Computed values

| Compound | System | Functional | Remark | Result |
|---|---|---|---|---|
| monoclinic hafnium oxide | Cu_{i}–N_{O} pair, lowest-energy configuration for each charge state | hybrid DFT (HSE06) | not checked against measurements | (2+/+) defect level above the top of the valence band 1.60 eV; shift per unit pressure of the (+2/+1) defect level measured from the valence band edge, ET − EV 0 meV/GPa; d[EC − ε(+2/+1)]/dP 1 meV/GPa |
| a-InGaZnO4 with OH coverage of 6.9 nm⁻² | In atom (in C10H14InO4; bonded to 4 O, and to 2 O of the surface) of the adsorbed product of the step O-H* + In(acac)3 → O-In(acac)2* + Hacac, surface concentration Γ = 0.86 nm⁻² | PBEsol ΔSCF on r2SCAN+rVV10 geometries | its lab check passed, but had no case like this; one small patch, and a learned potential made the glass; the surface is metastable, as it has a lower form; its calibration, in a metal, may not carry over; the product may have lower forms | In 3d5/2 XPS peak position on a binding-energy scale zeroed at the adsorbate-free surface's vacuum level and calibrated with one measured line 449.36 eV |
| Si(100)-(2×1) with one OH and one H coadsorbed on each dimer in a non-alternating arrangement along the row | surface Si atom (bonded to O and 2 Si, and to O of the adsorbate; 1.4 Å below the adsorbate-free surface's top heavy atom) beside reacted hexafluoroacetylacetone (enol) (inserted into a surface Si-Si bond), surface concentration Γ = 0.85 nm⁻² | PBEsol ΔSCF on r2SCAN+rVV10 geometries | its lab check passed, but had no case like this; other products may be lower | Si 2p3/2 XPS peak position on a binding-energy scale zeroed at the adsorbate-free surface's vacuum level and calibrated with one measured line 105.44 eV; ΔEB(Si 2p3/2) relative to the substrate line 1.73 eV |
| transition state for Si(CH3)3(OCH3) + SiF(OSiH3)3 → SiF(CH3)3 + Si(OCH3)(OSiH3)3 in the gas phase | singlet path; second reactant: a molecular model of a fluoride; surface modeled: silica | ωB97X-D3(BJ) | - | imaginary frequency magnitude 135 1/cm; Σq_Hirshfeld (atoms of reactant 1) 0.13 e |